First-principles data

GGA-PBE gives TaNbO5 [Pm] ((001) biaxial strain, ε = +2%) (remark: doubtful) a mean electron mass of 0.44 electron masses.

RPBE gives Cd2BiCl [R3m] a density of states within about 0.2 eV of the Fermi level of 0.207 states/eV per atom.

GGA-PBEsol gives Mg10GeBi [C2] a volume of 22.5 Å³ per atom.

GGA-PBEsol predicts that IrCo3 [Pm-3m] has a lattice constant a of 3.573 Å.

WC gives VTaO4 [I-4m2] (spin-polarized, FM) a net moment of 0.32 μB per atom.

PET-OMat-S (machine-learned potential) gives La2TiScO6 [P4/mmm] a lowest optical phonon at the zone centre (negative if imaginary) of -116.1 cm⁻¹.

revPBE predicts that Cu3NbSe3S [R3m] has an energy of formation of -0.54 eV per atom.

PBE+D3(BJ) gives W2In2PC [Amm2] a density of states within about 0.2 eV of the Fermi level of 0.534 states/eV per atom.

GGA-PBEsol predicts that Ru2AsS [Pmm2] (under 5 GPa) has a density of states within about 0.2 eV of the Fermi level of 0.550 states/eV per atom and a mean Fermi velocity of 3.614 10⁵ m/s.

GGA-PBEsol predicts that L11 NiCu [R-3m] (-0.8% [1-100] uniaxial strain) has a computed band gap of 0.00 eV.

GGA-PBE predicts that In2GaBi3 [P3m1] has a volume of 38.1 Å³ per atom.

PET-OMat-S (machine-learned potential) predicts that NiRu3Si8 [Pm-3m] has a longitudinal speed of sound in a polycrystal of 6.451 km/s, a transverse speed of sound in a polycrystal of 3.049 km/s and an elastic Debye temperature of 415.8 K.